First-principles data

- Ga₂S₃ (Imm2, No. 44): r2SCAN+rVV10 minimum interband spacing to the next-higher band over near-edge electron states 0.05 eV, electron effective mass in the lightest direction 0.21 mₑ, electron effective mass in the heaviest direction 8.63 mₑ, magnitude of the exchange splitting of the conduction band edge 0.00 eV, energy of the next band above the CBM at the same k-point, relative to the CBM 0.11 eV, minimum energy spacing between the highest and second-highest valence bands near the band edge 0.00 eV